Calculations on PdC10N2H8Cl4 (P-1) with HSE yield a calculated least direct gap of 3.60 eV and a calculated band gap with spin-orbit coupling of 3.57 eV.
Calculations on Eu(SH)Br (P63mc) with HSE yield a calculated least direct gap of 2.89 eV.